Calculated properties

orthorhombic Sc3Se2S (space group Immm), (001) surface, 11.4 Å thin film | HSE06 | theoretical energy gap 0.00 eV
tetragonal IrNi2 (space group I4/mmm) | HSE06 | theoretical energy gap 0.00 eV
Sc4HfAl2 (space group R-3m) | optB88-vdW (remark: doubtful: it includes the strain energy of another functional's geometry) | formation energy -0.26 eV atom⁻¹
monoclinic MgZn3Si2O8 (space group C2), neutral lithium in an interstitial position, 28-atom supercell, referenced to the pure elements | r²SCAN | ΔE_f 1.33 eV
cubic ordered BaTe0.25Se0.75 (space group Im-3m) | PET-OMAD-S (machine-learned potential) | bulk elastic modulus 39 GPa
tetragonal BaCaRh2Ge2 (space group P4mm), neutral rhodium antisite on the germanium site (site 1 of 2), 24-atom host supercell | r²SCAN | electronic DOS in a window of about ±0.4 eV centered on the Fermi energy 0.491 states/eV per atom
Zr2Ta2MoC5 (space group Cm), P substituting for C (next to 6 Ta), 1 in 15 | r²SCAN+SOC | electronic DOS in a window of about ±0.4 eV centered on the Fermi energy 0.336 states/eV per atom
hexagonal GdCuIn (space group P-62m) | MACE-MPA-0 (machine-learned potential) | volume 22.0 Å3/atom
tetragonal Pd12Au3Bi (space group P4/mmm), neutral gold monovacancy (site 1 of 2), 32-atom supercell, referenced to the pure elements | PBEsol | ΔE_f 1.84 eV
cubic Co4InO8 (space group F-43m), (001) surface, 4.1 Å thin film | HSE12 (remark: doubtful: this k-mesh is coarse for a metal) | EA 5.37 eV
rhombohedral Mn2Fe5Co (space group R3m), (11-20) surface, 3.6 Å thin film | PET-OMat-S (machine-learned potential) | E_surf 2.62 J m-2
WNi6Ga (space group P4/mmm), neutral Ga vacancy, 32-atom cell | HSEsol | electronic DOS in a window of about ±0.4 eV centered on the Fermi energy 0.400 states/eV per atom
orthorhombic ordered Zn0.75Cd0.25Se (space group Amm2) | HSE06 | volume 25.8 Å3/atom
orthorhombic AgCuAu2Sn2 (space group Cmme), (010) surface, 13.3 Å thin film | r²SCAN+D3(BJ)+SOC | workfunction 4.60 eV
rhombohedral CsEuS2 (space group R-3m) | r²SCAN | magnetic moment 1.50 μ_B/atom
monoclinic Y8C4Bi (space group C2/m), neutral carbon monovacancy (site 2 of 2), 26-atom host supercell | vdW-DF | electronic DOS in a window of about ±0.4 eV centered on the Fermi energy 0.842 states/eV per atom